Computed values

reaction Ni(CH2CHCH)* → Ni* + CH2CHCH* on Ni-terminated δ-Ni2Si(100) (axes b < a < c) by rev-vdW-DF2 (remark: the saddle has no imaginary mode on a rigid slab) → stretched Ni-C bond length in the TS geometry (bond breaking) 2.71 Å, net Bader charge of the adsorbate at the transition state -0.54 e, change in forward activation energy on including zero-point energy -0.02 eV
the reaction Ni(cyclo[C(CHCH3)CHCHCHCH])(EtCp)* → Ni(EtCp)* + cyclo[C(CHCH3)CHCHCHCH]* on Ni(111) by rev-vdW-DF2 → stretched Ni-C bond length in the TS geometry (bond breaking) 2.59 Å, transition-state imaginary-mode wavenumber with immobile slab atoms, sign dropped 29 cm-1, net Bader charge of the adsorbate at the transition state -0.50 e, change in forward activation energy on including zero-point energy 0.02 eV
surface step Ni(CH2CCH2)(ads) → Ni(ads) + CH2CCH2(ads) on NiSi2(111) with Si termination by rev-vdW-DF2 (remark: the saddle has no imaginary mode on a rigid slab) → stretched Ni-C bond length in the TS geometry (bond breaking) 2.88 Å, net Bader charge of the adsorbate at the transition state -1.48 e, change in forward activation energy on including zero-point energy -0.01 eV
reaction Ni(Cp)* → Ni* + (Cp)* on Ni/Si-terminated NiSi(111) by rev-vdW-DF2 → stretched Ni-C bond length in the TS geometry (bond breaking) 2.95 Å, transition-state imaginary-mode wavenumber with immobile slab atoms, sign dropped 37 cm-1, net Bader charge of the adsorbate at the transition state -0.99 e, change in forward activation energy on including zero-point energy -0.04 eV
reaction Ni(Cp)* → Ni* + (Cp)* on Al/Ni-terminated NiAl(110) precovered with 12.8 Al per nm², in-plane cell area 0.94 nm² by rev-vdW-DF2 (remark: the barrier may be too high, as the path starts above the reactants' lowest state; the saddle is mainly another motion than the bond's breaking) → stretched Ni-C bond length in the TS geometry (bond breaking) 2.14 Å, transition-state imaginary-mode wavenumber with immobile slab atoms, sign dropped 80 cm-1, net Bader charge of the adsorbate at the transition state -1.37 e, change in forward activation energy on including zero-point energy -0.06 eV